Relaxed structures from a DFT study of the etch step (*Ge)2(*GeCl)GeCl + F(g) → (*Ge)2GeClF + *GeCl• (F• breaking the Ge-Ge dimer bond) on Ge(100)-(2×1), with one Cl on each dimer atom

They can include metastable forms and reference structures, such as a clean host or a free molecule. Learned potentials proposed many of the starting structures, and made any amorphous part.

A slab (Cl8FGe56H16), relaxed in r2SCAN+rVV10 with the first 32 atoms held:
81
Lattice="11.3135 0 0 0 11.3135 0 0 0 25" pbc="T T F"
H 3.676 0.848 6.005
H 9.331 0.846 6
H 4.809 1.98 6.005
H 10.467 1.982 6
H 0.846 3.674 6
H 6.505 3.676 6.005
H 1.982 4.811 6
H 7.637 4.809 6.005
H 3.674 6.503 6
H 9.333 6.505 6.005
H 4.811 7.639 6
H 10.465 7.637 6.005
H 0.848 9.333 6.005
H 6.503 9.331 6
H 1.98 10.465 6.005
H 7.639 10.467 6
Ge 2.828 0 6.937
Ge 8.485 0 6.937
Ge 0 2.828 6.937
Ge 5.657 2.828 6.937
Ge 2.828 5.657 6.937
Ge 8.485 5.657 6.937
Ge 0 8.485 6.937
Ge 5.657 8.485 6.937
Ge 1.414 1.414 8.351
Ge 7.071 1.414 8.351
Ge 4.243 4.243 8.351
Ge 9.899 4.243 8.351
Ge 1.414 7.071 8.351
Ge 7.071 7.071 8.351
Ge 4.243 9.899 8.351
Ge 9.899 9.899 8.351
Ge 11.294 0.017 9.754
Ge 2.812 2.844 9.766
Ge 8.505 2.81 9.766
Ge 0.018 5.637 9.762
Ge 5.64 5.669 9.76
Ge 2.848 8.462 9.762
Ge 8.463 8.505 9.762
Ge 5.67 11.306 9.761
Ge 4.251 1.423 11.116
Ge 7.072 4.243 11.107
Ge 9.894 7.062 11.095
Ge 1.413 9.9 11.087
Ge 9.922 1.426 11.241
Ge 1.41 4.244 11.242
Ge 4.242 7.06 11.241
Ge 7.067 9.913 11.234
Ge 2.818 0.001 12.471
Ge 5.677 2.83 12.513
Ge 8.5 5.629 12.497
Ge 0 8.478 12.462
Ge 8.503 0.007 12.695
Ge 11.294 2.854 12.735
Ge 2.831 5.638 12.712
Ge 5.652 8.497 12.684
Ge 1.492 1.378 14.014
Ge 7.042 1.464 14.038
Ge 1.333 7.111 13.996
Ge 7.161 7.054 13.978
Ge 9.975 9.843 14.003
Ge 4.166 9.95 13.99
Ge 4.316 4.187 14.053
Ge 9.735 4.223 14.084
Ge 5.13 0.488 15.296
Ge 3.369 2.295 15.315
Ge 6.118 5.307 15.299
Ge 10.755 6.144 15.269
Ge 9.026 7.974 15.27
Ge 2.278 9.004 15.269
Ge 0.528 10.809 15.255
Ge 7.544 3.279 15.694
F 6.103 2.712 16.642
Cl 5.414 6.044 17.19
Cl 5.619 11.011 17.228
Cl 2.755 2.81 17.304
Cl 8.982 3.034 17.276
Cl 0.08 5.778 17.287
Cl 2.737 8.541 17.312
Cl 8.497 8.479 17.29
Cl 11.302 11.289 17.278

A slab (Cl8FGe56H16), relaxed in r2SCAN+rVV10 with the first 32 atoms held:
81
Lattice="11.3135 0 0 0 11.3135 0 0 0 25" pbc="T T F"
H 3.676 0.848 6.005
H 9.331 0.846 6
H 4.809 1.98 6.005
H 10.467 1.982 6
H 0.846 3.674 6
H 6.505 3.676 6.005
H 1.982 4.811 6
H 7.637 4.809 6.005
H 3.674 6.503 6
H 9.333 6.505 6.005
H 4.811 7.639 6
H 10.465 7.637 6.005
H 0.848 9.333 6.005
H 6.503 9.331 6
H 1.98 10.465 6.005
H 7.639 10.467 6
Ge 2.828 0 6.937
Ge 8.485 0 6.937
Ge 0 2.828 6.937
Ge 5.657 2.828 6.937
Ge 2.828 5.657 6.937
Ge 8.485 5.657 6.937
Ge 0 8.485 6.937
Ge 5.657 8.485 6.937
Ge 1.414 1.414 8.351
Ge 7.071 1.414 8.351
Ge 4.243 4.243 8.351
Ge 9.899 4.243 8.351
Ge 1.414 7.071 8.351
Ge 7.071 7.071 8.351
Ge 4.243 9.899 8.351
Ge 9.899 9.899 8.351
Ge 11.293 0.022 9.762
Ge 2.816 2.845 9.76
Ge 8.492 2.815 9.761
Ge 0.024 5.637 9.762
Ge 5.641 5.673 9.766
Ge 2.848 8.468 9.761
Ge 8.468 8.505 9.753
Ge 5.676 11.294 9.766
Ge 4.242 1.412 11.106
Ge 7.062 4.233 11.117
Ge 9.898 7.072 11.086
Ge 1.423 9.904 11.095
Ge 9.884 1.419 11.236
Ge 1.425 4.243 11.241
Ge 4.24 7.076 11.241
Ge 7.059 9.877 11.241
Ge 5.654 2.807 12.514
Ge 8.486 5.666 12.469
Ge 0.006 8.486 12.46
Ge 2.858 11.295 12.497
Ge 11.303 2.833 12.684
Ge 2.847 5.655 12.71
Ge 5.631 8.506 12.734
Ge 8.477 11.295 12.697
Ge 1.433 1.322 13.977
Ge 7.02 1.444 14.041
Ge 9.849 4.32 13.991
Ge 7.109 6.995 14.013
Ge 1.374 7.154 13.994
Ge 9.957 9.823 14.004
Ge 4.299 4.172 14.051
Ge 4.265 10.063 14.084
Ge 3.178 2.372 15.297
Ge 7.999 3.357 15.294
Ge 6.191 5.119 15.312
Ge 10.793 6.209 15.27
Ge 8.989 7.959 15.253
Ge 2.343 9.044 15.269
Ge 0.512 10.772 15.271
Ge 5.205 0.952 15.702
F 5.771 2.387 16.652
Cl 8.789 2.868 17.226
Cl 2.436 3.081 17.184
Cl 5.674 5.733 17.301
Cl 11.254 5.75 17.313
Cl 2.706 8.401 17.286
Cl 8.507 8.499 17.277
Cl 5.434 10.821 17.279
Cl 0.007 11.303 17.29

A slab (Cl8FGe56H16, net moment 1 μB), relaxed in r2SCAN+rVV10 with the first 32 atoms held:
81
Lattice="11.3135 0 0 0 11.3135 0 0 0 25" pbc="T T F"
H 3.676 0.848 6.005
H 9.331 0.846 6
H 4.809 1.98 6.005
H 10.467 1.982 6
H 0.846 3.674 6
H 6.505 3.676 6.005
H 1.982 4.81 6
H 7.637 4.809 6.005
H 3.674 6.503 6
H 9.333 6.505 6.005
H 4.81 7.639 6
H 10.465 7.637 6.005
H 0.848 9.333 6.005
H 6.503 9.331 6
H 1.98 10.465 6.005
H 7.639 10.467 6
Ge 2.828 0 6.937
Ge 8.485 0 6.937
Ge 0 2.828 6.937
Ge 5.657 2.828 6.937
Ge 2.828 5.657 6.937
Ge 8.485 5.657 6.937
Ge 0 8.485 6.937
Ge 5.657 8.485 6.937
Ge 1.414 1.414 8.351
Ge 7.071 1.414 8.351
Ge 4.243 4.243 8.351
Ge 9.899 4.243 8.351
Ge 1.414 7.071 8.351
Ge 7.071 7.071 8.351
Ge 4.243 9.899 8.351
Ge 9.899 9.899 8.351
Ge 11.297 0.016 9.761
Ge 2.816 2.844 9.755
Ge 8.509 2.805 9.757
Ge 0.008 5.644 9.753
Ge 5.632 5.682 9.758
Ge 2.847 8.467 9.762
Ge 8.469 8.498 9.756
Ge 5.67 11.305 9.753
Ge 4.247 1.421 11.112
Ge 7.071 4.243 11.083
Ge 9.893 7.067 11.112
Ge 1.415 9.898 11.105
Ge 9.902 1.411 11.248
Ge 1.411 4.247 11.213
Ge 7.066 9.903 11.213
Ge 4.241 7.072 11.252
Ge 5.688 2.832 12.479
Ge 8.481 5.625 12.479
Ge 0.005 8.477 12.484
Ge 2.836 11.309 12.484
Ge 0.022 2.83 12.68
Ge 2.804 5.648 12.68
Ge 5.666 8.509 12.68
Ge 8.484 11.291 12.68
Ge 1.472 1.348 14.013
Ge 7.012 1.451 14.006
Ge 4.261 4.135 13.972
Ge 9.862 4.301 14.007
Ge 1.364 7.132 14.03
Ge 7.179 7.052 13.971
Ge 9.966 9.842 14.013
Ge 4.181 9.949 14.03
Ge 5.137 0.513 15.27
Ge 3.344 2.285 15.277
Ge 8.12 3.193 15.319
Ge 5.586 5.728 15.251
Ge 10.8 6.177 15.27
Ge 9.029 7.97 15.277
Ge 2.309 9.005 15.291
Ge 0.532 10.782 15.26
F 4.345 6.969 15.492
Cl 8.958 2.357 17.113
Cl 5.68 0.033 17.294
Cl 2.835 2.873 17.281
Cl 6.12 5.193 17.264
Cl 11.281 5.635 17.294
Cl 8.44 8.478 17.281
Cl 0.076 11.237 17.31
Cl 2.661 8.653 17.378

A slab (Cl8FGe56H16), relaxed in r2SCAN+rVV10 with the first 32 atoms held:
81
Lattice="11.3135 0 0 0 11.3135 0 0 0 25" pbc="T T F"
H 3.676 0.848 6.005
H 9.331 0.846 6
H 4.809 1.98 6.005
H 10.467 1.982 6
H 0.846 3.674 6
H 6.505 3.676 6.005
H 1.982 4.811 6
H 7.637 4.809 6.005
H 3.674 6.503 6
H 9.333 6.505 6.005
H 4.811 7.639 6
H 10.465 7.637 6.005
H 0.848 9.333 6.005
H 6.503 9.331 6
H 1.98 10.465 6.005
H 7.639 10.467 6
Ge 2.828 0 6.937
Ge 8.485 0 6.937
Ge 0 2.828 6.937
Ge 5.657 2.828 6.937
Ge 2.828 5.657 6.937
Ge 8.485 5.657 6.937
Ge 0 8.485 6.937
Ge 5.657 8.485 6.937
Ge 1.414 1.414 8.351
Ge 7.071 1.414 8.351
Ge 4.243 4.243 8.351
Ge 9.899 4.243 8.351
Ge 1.414 7.071 8.351
Ge 7.071 7.071 8.351
Ge 4.243 9.899 8.351
Ge 9.899 9.899 8.351
Ge 11.292 0.021 9.765
Ge 2.815 2.846 9.765
Ge 8.505 2.808 9.774
Ge 0.007 5.642 9.767
Ge 5.633 5.681 9.765
Ge 2.849 8.464 9.77
Ge 8.468 8.499 9.765
Ge 5.671 11.307 9.767
Ge 4.255 1.431 11.118
Ge 7.065 4.249 11.098
Ge 9.882 7.058 11.119
Ge 1.413 9.9 11.097
Ge 1.406 4.242 11.222
Ge 7.072 9.908 11.222
Ge 9.903 1.41 11.253
Ge 4.242 7.071 11.255
Ge 5.707 2.82 12.519
Ge 8.494 5.607 12.519
Ge 0.004 8.475 12.483
Ge 2.838 11.31 12.483
Ge 8.465 0.001 12.721
Ge -0.001 2.848 12.721
Ge 2.811 5.637 12.706
Ge 5.676 8.502 12.705
Ge 1.473 1.35 14.006
Ge 4.272 4.139 14.004
Ge 7.174 7.041 14.003
Ge 1.355 7.121 14.016
Ge 9.963 9.841 14.006
Ge 4.193 9.959 14.016
Ge 7.12 1.553 14.073
Ge 9.761 4.195 14.074
F 4.297 7.016 15.211
Ge 5.186 0.538 15.259
Ge 3.354 2.271 15.289
Ge 5.577 5.737 15.321
Ge 10.776 6.129 15.26
Ge 9.042 7.96 15.289
Ge 2.302 9.011 15.303
Ge 0.524 10.79 15.27
Ge 7.787 3.528 15.512
Cl 8.718 2.596 17.253
Cl 2.829 2.831 17.295
Cl 0.006 5.66 17.286
Cl 8.482 8.485 17.295
Cl 0.003 11.311 17.286
Cl 5.654 11.307 17.285
Cl 2.688 8.626 17.373
Cl 5.697 5.617 17.456

A slab (Cl8FGe56H16), relaxed in r2SCAN+rVV10 with the first 32 atoms held:
81
Lattice="11.3135 0 0 0 11.3135 0 0 0 25" pbc="T T F"
H 3.676 0.848 6.005
H 9.331 0.846 6
H 4.809 1.98 6.005
H 10.467 1.982 6
H 0.846 3.674 6
H 6.505 3.676 6.005
H 1.982 4.811 6
H 7.637 4.809 6.005
H 3.674 6.503 6
H 9.333 6.505 6.005
H 4.811 7.639 6
H 10.465 7.637 6.005
H 0.848 9.333 6.005
H 6.503 9.331 6
H 1.98 10.465 6.005
H 7.639 10.467 6
Ge 2.828 0 6.937
Ge 8.485 0 6.937
Ge 0 2.828 6.937
Ge 5.657 2.828 6.937
Ge 2.828 5.657 6.937
Ge 8.485 5.657 6.937
Ge 0 8.485 6.937
Ge 5.657 8.485 6.937
Ge 1.414 1.414 8.351
Ge 7.071 1.414 8.351
Ge 4.243 4.243 8.351
Ge 9.899 4.243 8.351
Ge 1.414 7.071 8.351
Ge 7.071 7.071 8.351
Ge 4.243 9.899 8.351
Ge 9.899 9.899 8.351
Ge 11.298 0.015 9.763
Ge 2.818 2.842 9.754
Ge 8.514 2.799 9.755
Ge 0.011 5.643 9.754
Ge 5.628 5.686 9.755
Ge 2.844 8.47 9.763
Ge 8.471 8.495 9.754
Ge 5.671 11.303 9.754
Ge 4.24 1.411 11.123
Ge 7.071 4.242 11.082
Ge 9.902 7.074 11.123
Ge 1.414 9.899 11.128
Ge 1.414 4.242 11.208
Ge 4.239 7.074 11.25
Ge 7.071 9.899 11.208
Ge 9.903 1.41 11.25
Ge 2.832 0.003 12.522
Ge 5.675 2.846 12.487
Ge 8.467 5.639 12.488
Ge 11.31 8.482 12.522
Ge 0.035 2.822 12.667
Ge 2.795 5.661 12.667
Ge 5.652 8.519 12.667
Ge 8.491 11.278 12.667
Ge 6.959 1.376 13.981
Ge 4.205 4.129 13.982
Ge 9.937 4.355 13.981
Ge 7.183 7.108 13.983
Ge 1.467 1.369 14.063
Ge 1.362 7.115 14.062
Ge 9.944 9.846 14.063
Ge 4.198 9.951 14.061
Ge 8.373 2.941 15.184
Ge 5.77 5.542 15.186
Ge 2.305 9.008 15.286
Ge 0.525 10.788 15.286
Ge 5.124 0.501 15.36
Ge 3.332 2.292 15.361
Ge 10.812 6.189 15.361
Ge 9.02 7.981 15.362
F 7.073 4.241 15.821
Cl 9.014 2.3 17.106
Cl 5.133 6.178 17.11
Cl 5.748 0.003 17.363
Cl 2.836 2.914 17.365
Cl 11.311 5.565 17.364
Cl 8.398 8.478 17.365
Cl 2.708 8.607 17.365
Cl 0.128 11.186 17.366

A slab (Cl8FGe56H16, net moment 1 μB), relaxed in r2SCAN+rVV10 with the first 32 atoms held:
81
Lattice="11.3135 0 0 0 11.3135 0 0 0 25" pbc="T T F"
H 3.676 0.848 6.005
H 9.331 0.846 6
H 4.809 1.98 6.005
H 10.467 1.982 6
H 0.846 3.674 6
H 6.505 3.676 6.005
H 1.982 4.811 6
H 7.637 4.809 6.005
H 3.674 6.503 6
H 9.333 6.505 6.005
H 4.811 7.639 6
H 10.465 7.637 6.005
H 0.848 9.333 6.005
H 6.503 9.331 6
H 1.98 10.465 6.005
H 7.639 10.467 6
Ge 2.828 0 6.937
Ge 8.485 0 6.937
Ge 0 2.828 6.937
Ge 5.657 2.828 6.937
Ge 2.828 5.657 6.937
Ge 8.485 5.657 6.937
Ge 0 8.485 6.937
Ge 5.657 8.485 6.937
Ge 1.414 1.414 8.351
Ge 7.071 1.414 8.351
Ge 4.243 4.243 8.351
Ge 9.899 4.243 8.351
Ge 1.414 7.071 8.351
Ge 7.071 7.071 8.351
Ge 4.243 9.899 8.351
Ge 9.899 9.899 8.351
Ge 11.295 0.018 9.761
Ge 2.819 2.847 9.758
Ge 8.507 2.806 9.756
Ge 0.011 5.647 9.751
Ge 5.633 5.681 9.762
Ge 2.845 8.469 9.762
Ge 8.467 8.494 9.758
Ge 5.667 11.303 9.751
Ge 4.251 1.419 11.113
Ge 7.072 4.241 11.087
Ge 9.894 7.062 11.113
Ge 1.413 9.9 11.105
Ge 9.899 1.415 11.245
Ge 1.422 4.265 11.213
Ge 7.049 9.891 11.212
Ge 4.238 7.076 11.253
Ge 5.691 2.828 12.485
Ge 8.485 5.623 12.484
Ge 0.005 8.475 12.483
Ge 2.838 11.308 12.483
Ge 0.026 2.852 12.657
Ge 2.81 5.668 12.702
Ge 5.645 8.504 12.702
Ge 8.462 11.288 12.657
Ge 1.476 1.383 13.98
Ge 7.015 1.437 14.009
Ge 4.276 4.146 13.98
Ge 9.876 4.299 14.01
Ge 7.167 7.039 13.979
Ge 9.932 9.839 13.98
Ge 1.36 7.156 14.063
Ge 4.157 9.954 14.063
Ge 0.451 10.863 15.201
Ge 5.132 0.519 15.28
Ge 3.343 2.296 15.276
Ge 8.13 3.182 15.297
Ge 5.715 5.601 15.304
Ge 10.794 6.182 15.28
Ge 9.017 7.972 15.275
Ge 2.215 9.098 15.312
Cl 4.427 6.887 16.443
F 6.526 4.793 16.643
Cl 11.237 0.075 17.214
Cl 8.832 2.483 17.194
Cl 5.662 0.025 17.304
Cl 2.841 2.885 17.281
Cl 11.289 5.653 17.303
Cl 8.426 8.472 17.279
Cl 2.376 8.938 17.459
